{"formula": "IrSiTe3", "sg": "R-3", "xc": "HSE06+D3", "calculated band gap [eV]": 0.50}
{"formula": "Pt3Cu2ZnH2", "sg": "P-3m1", "xc": "DFT (r2SCAN)", "calculated band gap [eV]": 0.00}
{"formula": "Sr3ZnSi2O8", "sg": "C2/c", "xc": "hybrid DFT (HSE06)", "calculated band gap [eV]": 6.14}
{"formula": "Nb8Mo6O7", "sg": "P4/mmm", "xc": "HSEsol", "calculated band gap [eV]": 0.00}
{"formula": "ScAl(BO3)2", "sg": "R-3", "xc": "hybrid DFT (HSE06)", "calculated band gap [eV]": 6.44}
{"formula": "Cd2TeS", "sg": "R3m", "xc": "G0W0 with spin-orbit coupling", "calculated band gap [eV]": 0.90}
{"formula": "rocksalt MgSe", "sg": "Fm-3m", "xc": "DD-r2SCANH with spin-orbit coupling", "calculated band gap [eV]": 3.25, "observed": "MgSe (zinc blende, F-43m): band gap 4.05 eV (300 K)"}
{"formula": "Mg2PdAg", "sg": "Fm-3m", "xc": "DFT (r2SCAN)", "calculated band gap [eV]": 0.00}
{"formula": "DySi3O", "sg": "R-3m", "xc": "hybrid DFT (HSE06)", "remark": "4f levels left out", "calculated band gap [eV]": 1.12}
{"formula": "HgGeSb2", "sg": "I-42d", "xc": "r2SCAN+rVV10", "calculated band gap [eV]": 0.00}
{"formula": "NbMo3N", "sg": "P4/nmm", "xc": "DFT (r2SCAN)", "calculated band gap [eV]": 0.00}
{"formula": "Mg3TaO2N2", "sg": "P4/mmm", "xc": "DFT (r2SCAN)", "calculated band gap [eV]": 0.00}